[HSE06] diamond cubic silicon, W_Si center, charge -1, spin 1/2, about D2d symmetry, nucleus: Si with 4 Si at 2.35 to 2.36 Å, 3.87 Å from the atom with the most spin, mean of 4 alike (remark: the isotropic part lacks core polarization): smallest-magnitude principal value of the ²⁹Si hyperfine tensor = -39.1 MHz, ²⁹Si A-tensor principal component of second-largest magnitude = -39.2 MHz, ²⁹Si HF tensor principal value Aii (largest in magnitude) = -45.6 MHz
[HSE06] A-type lanthanum oxide, N_O–Ge_La complex, charge +3, spin 1/2, on the O site with 4 La at a mean 2.39 Å, about C1 symmetry, nucleus: La with 7 O at 2.32 to 2.85 Å and 1 N at 2.86 Å, 2.86 Å from the atom with the most spin: spin density integrated over the atom's Voronoi cell = 0.004 electrons, f component of the site's PAW-sphere spin magnetisation = 0.001 electrons
[PBEsol + harmonic transition-state theory on rescaled r²SCAN geometries and vibrations] TiSi2 [Fddd], P migration by the interstitial mechanism, at rest P takes a site of Si and pushes that atom out, with a the shortest axis and c the longest, in the fastest direction, along [100], under 1 bar of P2, as if the solution stayed dilute and no compound formed (remark: not checked against measurements; the lowest interstitial has a host atom off its site, which may take a high barrier to reach; in the undisturbed crystal it would dissolve less, bind to vacancies more strongly and perhaps move faster; one saddle of the network is mostly a move of host atoms, with an assumed prefactor; an unconverged hop may be higher): log₁₀ of the permeability Φ (atoms m⁻¹ s⁻¹) at 100 °C = -0.7
[transition-state theory with Eckart tunneling on CCSD(T)//ωB97X-D3(BJ)] protolytic elimination of HBr from SiBr3F + HF to form SiBr2F2 in the gas phase (remark: the same calculation in ωB97M-V missed its lab check on rates; its basis overbinds saddles with such heavy atoms, so the barrier is probably too low): log₁₀ of the second-order rate constant (cm³ molecule⁻¹ s⁻¹) in the infinite-pressure limit at 100 °C = -30.2, log₁₀ of the second-order rate constant (cm³ molecule⁻¹ s⁻¹) in the infinite-pressure limit at 200 °C = -26.6, log₁₀ of the second-order rate constant (cm³ molecule⁻¹ s⁻¹) in the infinite-pressure limit at 300 °C = -24.2, log₁₀ of the second-order rate constant (cm³ molecule⁻¹ s⁻¹) in the infinite-pressure limit at 400 °C = -22.6
[binary-encounter-Bethe (BEB) theory on G0W0 levels//ωB97X-D3(BJ)] gaseous BBrI2, name: bromodiiodoborane (remark: not checked against measurements): total electron-impact ionization cross section Q_ion(70 eV) = 16.7 Å², total electron-impact ionization cross section Q_ion(100 eV) = 15.3 Å², total electron-impact ionization cross section Q_ion(200 eV) = 11.1 Å², total electron-impact ionization cross section Q_ion(500 eV) = 6.10 Å², total electron-impact ionization cross section Q_ion(1000 eV) = 3.59 Å²
[r²SCAN+rVV10] GaN(10-10) surface passivated with one fluorine atom on every top-layer gallium and one hydrogen atom on every top-layer nitrogen, etch step *GaF + HCl(g) → *GaF-Cl + H (on 1 N) (HCl splitting its H-Cl bond), A_cell = 0.99 nm²: highest occupied level of the slab relative to the vacuum level before reaction = -8.09 eV, lowest unoccupied orbital energy of the initial slab on the absolute vacuum scale = -5.20 eV, change in the slab's outward dipole per simulation cell on going from the unreacted surface to the saddle point = -0.06 e Å
[r2SCAN] Ni2Al3 [No. 164], vacancy-mediated Ag diffusion, substitutional on the Ni site, paired with V_Ni: Bader charge of Ag in the lowest-energy configuration = -2.14 e, Ag magnetic moment in the lowest-energy configuration = 0 Bohr magnetons, relaxation volume in the lowest-energy state = 7.0 Å³, d_min(Ag-Al) in the lowest-energy configuration = 2.57 angstrom, d_min(Ag-Ni) in the lowest-energy configuration = 2.78 angstrom
[RPBE] In migration along the Σ5 (210)[001] symmetric tilt grain boundary in fcc Ir (remark: the same calculation in r2SCAN missed its lab check): vacancy-mediated migration barrier of substitutional In on Ir sites along [001], as an In–vacancy pair = 2.50 eV, vacancy-mediated migration barrier of substitutional In on Ir sites along [1-20], as an In–vacancy pair = 2.77 eV, energy barrier for In interstitial or interstitialcy migration along [001] = 1.91 eV, energy barrier for In interstitial or interstitialcy migration along [1-20] = 2.51 eV
[DD-PBE0 on HSE06 geometries] beta-gallium oxide [No. 12], Zn_Ga–Zn_Ga complex, charge -1, spin 1/2, on the Ga site with 4 O at a mean 1.84 Å and the Ga site with 4 O at a mean 1.84 Å, about Cs symmetry, nucleus: Ga with 6 O at 1.89 to 2.11 Å, 3.54 Å from the atom with the most spin (remark: the isotropic part lacks core polarization): isotropic hf interaction constant a of ⁶⁹Ga = -3.81 MHz, Ga-69 dipolar hyperfine constant A_dip (A∥ = A_iso + 2A_dip) = 0.42 MHz
[HSE06 (partly with r²SCAN force constants) + T-matrix and Boltzmann transport] 4H-silicon carbide [No. 186], As_i center, 4H, q=0, 1 unpaired electron(s), defect concentration 1e20 /cm³ (remark: the same calculation in r2SCAN missed its lab check; leaves out scattering by the defect's spin or reorientation; from a small supercell, whose images affect the defect strongly): phonon thermal conductivity normal to the c-axis at room temperature = 150 W m-1 K-1, c-axis lattice thermal conductivity κL at room temperature = 136 W m-1 K-1
[r2SCAN] a C dangling bond (backed by three C, a C on a Si site of the top layer) with added S near the interface of SiO2 on the polar faces of 4H-SiC (model 4), 1.1 Å into the 4H-SiC from interface 1, the Si face, (0001), of 4H-SiC against SiO2 (remark: one site in one model; one charge is only metastable; a lower structure may be missing; a nearby site is lower; a lower state of another sort isn't counted; its depth differs with its charge; the same calculation in HSE06 missed its lab check): +1/0 CTL referenced to the 4H-SiC VBM = -0.10 eV
[HISS] alpha-quartz silica [No. 154], V_Si–Zr_Si complex, spin-polarized, total moment 1 μB at charge state +1 and 0 μB at charge state 0 (remark: such values missed their lab check): full width at half maximum of the emission band at 0 K for electron capture at charge +1 = 0.67 eV
[r²SCAN ΔSCF on r²SCAN+rVV10 geometries] hydroxylated (-111) surface of monoclinic ZrO2 with 4.5 bridging OH groups per nm², C atom (bonded to H, C and N; 2.9 Å above the adsorbate-free surface's top heavy atom) of intact adsorbed imidazole, adsorbed at an areal density of 0.75/nm² (remark: its lab check passed, but had no case like this): C 1s BE (vs. E_vac of the adsorbate-free surface, one-point calibration to experiment) = 291.07 eV
[RPBE at r²SCAN's lattice] C-type yttrium oxide, Al_Y center, q = -1, C1 with pseudo-C2 symmetry: average distance between the defect Al atom and 4 neighboring O atoms = 1.875 angstrom
[TASK on r²SCAN geometries] P-4m2 GaAlAs2 doped with 1.4×10²¹ cm⁻³ C (6.25% of the As sites), periodically doped ordered alloy, neutral impurities, r2SCAN cell parameters from before doping, excluding SOC (remark: not checked against measurements): valence band maximum minus Fermi energy for the pristine crystal with an equal number of holes in the rigid-band picture = 0.296 eV, Fermi-level DOS of the undoped crystal in the rigid-band approximation (RBA) at the same hole density p = 7.4e+21 per eV per cm³
[HSE06 ΔSCF on r²SCAN+rVV10 geometries] bare MgO(100), surface Mg atom (bonded to 5 O; 2.2 Å below the adsorbate-free surface's top heavy atom) beside intact adsorbed Mo(CO)6, coverage 0.71 per nm² (remark: its lab check passed, but had no case like this; a bond of the surface opens): Mg 2p3/2 core-level shift with respect to the substrate line = 0.48 eV
[ωB97X-D3(BJ)] first-order saddle point on the gas-phase ligand-exchange pathway from HfCl4 + SiF4 to HfCl3F + SiClF3, singlet reaction channel: imaginary frequency magnitude = 83 cm^-1, q_Hirshfeld (first reactant fragment) = 0.13 e
[PBEsol] (Ca, Nb)-codoped w-GaN with Ca on 25% and Nb on 12.5% of cation sites, zero stress, one Ga30Ca12Nb6N48 special quasirandom structure (SQS) (remark: the same calculation in HSE06 missed its lab check): calculated band gap (counting any defect levels) = 1.22 eV
[HSE06] Si(001)/SiO2 interface, model 3, Si dangling bond (backed by three Si, a centre of the Pb family) near the interface, 0.9 Å into the Si from interface 1, total charge 0, reaction: Si• + H2 → Si-H + H (remark: one path at one site in one model; this method missed its lab check): E(separated products) − E(separated reactants) = 1.09 eV
[HISS] HfZrO4 (HZO) [No. 7], Cr_Hf center, spin-polarized, total moment 1 μB at charge state +1 and 2 μB at charge state 0 (remark: this method missed its lab check): (0/+1) CTL above the VBM = 1.15 eV, (0/+1) CTL below the CBM = 5.34 eV
[RPBE + defect scattering theory] TiSi [Pnma], interstitial N next to a vacancy of Ti (remark: not checked against measurements; only the initial slope, as a whole at.% may add far less): Δρ0,avg/c in the dilute limit = 115 μΩ cm per at.%
[DD-r²SCAN] wurtzite aluminum nitride, Al_N center, spin-polarized, total moment 2 μB at charge state 0 and 1 μB at charge state -1 (remark: such values missed their lab check): full width at half maximum of the emission band at 0 K for electron capture at charge 0 = 0.49 eV, photoluminescence linewidth at 0 K for recombination of a valence-band hole with the defect in charge state -1 = 0.50 eV
[r²SCAN+rVV10] La2Si2O7 (amorphous), reaction Si-O + HF → Si-F + H-O of one molecule with one Si-O bond, product, at a typical 1.61 Å Si–O bond, attacked Si bonded to 4 O, leaving O to 1 Si and 3 La at 94°, 96° and 145° to the bond (remark: a learned potential made the glass; other bonds change too; the attacked bond doesn't fully break): r(Si_attacked–O_leaving) = 1.69 angstrom, Si···F separation of the attacked centre and the guest molecule's F = 1.84 angstrom, internuclear distance r from the transferred H to the F of the attacking molecule = 1.93 angstrom, O(leaving)–H(transferred) distance = 1.01 angstrom
[HSE06 on r²SCAN geometries] a-In-Zn-O (cation ratio In:Zn = 5:1), In atom (bonded to 6 O; 3.65 Å from the defect) at an O vacancy holding two H (charge 0; as two H on metals; the missing O was bonded to 3 In; nearest metals In at 1.8 Å, In at 2.3 Å, In at 2.4 Å, In at 3.1 Å and In at 3.3 Å) (remark: such values missed their lab check, which had only other elements; a learned potential made the glass): nuclear quadrupole interaction constant C_Q(¹¹⁵In) = 206 MHz